At the DFT-PBEsol level, InAl3P2Sb2 in R3m, No. 160 (+1.5% biaxial strain in the (0001) plane, other dimensions held) shows an E_strain of 5.229 meV atom⁻¹ and a mean in-plane stress (negative in compression) of 2.104 GPa.
According to DFT (r2SCAN), Sc2O2Se in P-3m1, No. 164 (remark: without LO-TO splitting) has a highest optical phonon frequency at Γ of 509 cm^-1.
At the DFT-PBEsol level, ZrRuNiAl in F-43m, No. 216 shows a lowest Γ-point phonon frequency excluding acoustic modes (imaginary reported as negative) of 171.0 cm^-1.
According to r²SCAN+D3(BJ)-ATM, In3Al2Sb2As3 in R3m (+1% uniaxial strain along [1-100]) has a computed band gap of 0.00 eV.
At the PBEsol0+SOC level, ordered Ba0.75Ca0.25Se in Cmmm, No. 65 shows a V/N of 32.8 Å³ per atom.
According to DFT-PBEsol, NiAs-type scandium monotelluride (-2% uniaxial strain along [1-100]) has a V/N of 24.3 Å³ per atom.
At the r²SCAN+D4 level, PoAlGaTe4 in I-4 shows a V/N of 32.6 Å³ per atom.
According to optPBE-vdW, MnFe2Rh in I4/mmm, No. 139 has a net magnetic moment μ of 0.69 μB/atom.